First-principles data

compound & theory & remark & log10 of the forward rate constant in s⁻¹ (200 °C) & log10 of the forward rate constant in s⁻¹ (300 °C) & log10 of the forward rate constant in s⁻¹ (400 °C) & log10 of the backward rate constant in s⁻¹ (300 °C, per site at unit coverages) & log10 of the reaction probability per collision from the gas (300 °C) \\
\hline
dissociation of adsorbed NH3 into adsorbed NH2 and H on Mo(110) & harmonic transition-state theory on r²SCAN+rVV10//rev-vdW-DF2 & the same calculation in rev-vdW-DF2 missed its lab check on barriers & 5.7 & 6.8 & 7.6 & -1.3 & 0.0 \\